Computed values

compound; space group; system; theory; result
Sr3Ni4Zn4; I-43m, cubic; -; r²SCAN; compression modulus 68 GPa
(001)-oriented Sn2Nb2O7 surface; C2/m, monoclinic; -; r²SCAN; surface energy 0.21 J/m²
columbite cadmium metatantalate; -; -; r2SCAN+rVV10; enthalpy of formation -2.79 eV/atom
(-111)-oriented Mn16GeSi15O48 surface; P1, triclinic; -; r2SCAN+U; surface energy 0.86 J/m²
KCu2Se2; I4/mmm, tetragonal; -; r²SCAN; compression modulus 38 GPa
MnP-type nickel monosilicide; -; dilute limit of Pd doping; r²SCAN; "solution enthalpy ΔH_sol of palladium -0.60 eV; solution energy of Pd at the solubility limit 0.40 eV; Pd impurity relaxation volume Ω_rel 5.8 Å3"
NASICON-type BaTi4(PO4)6; -; substitutional Na on the Ba site; the study of a defect (r2SCAN, along one configuration coordinate); "FWHM of the defect emission band at 300 K 0.77 eV; Huang–Rhys parameter S of the defect center 14.9"
VPt; P4/mmm; -; r²SCAN; "density ρ 14.38 g cm⁻³; energy relative to the most stable decomposition products 41 meV per atom; atomization energy per atom 5.81 eV/atom; N(E_F) 0.64 per eV per atom"
Sc2InN; P63/mmc; -; r²SCAN; net magnetic moment μ 0.00 μB/atom
LiIn5S8; F-43m, cubic; -; r²SCAN; net magnetic moment μ 0.00 μB/atom
Sc2Mn12Si7; P-6, hexagonal; -; r²SCAN; volume 14.1 A^3/atom
Hf3GeN2; P63/mmc; (10-10) surface; r²SCAN; adsorption energy E_ads of F at the r2SCAN level -2.607 eV
CeAgZnAs2; P3m1, trigonal; -; r2SCAN+rVV10; "density ρ 6.97 g cm⁻³; energy relative to the most stable decomposition products 28 meV per atom; atomization energy per atom 3.82 eV/atom"
(110)-oriented chalcopyrite magnesium silicon arsenide surface; -; -; the study of adsorption in HSE06 (starting from r2SCAN+rVV10's structures); H2O adsorption energy (HSE06) -1.23 eV
CrAu4; I4/m, tetragonal; -; r²SCAN; volume 17.1 A^3/atom
(010)-oriented wolframite-type manganese(II) molybdate surface; P2/c, monoclinic; -; HSE06, as a correction to r2SCAN+U+rVV10; "HSE06 ionization potential 6.41 eV; depth of the HSE06 conduction band minimum below the vacuum level 3.97 eV"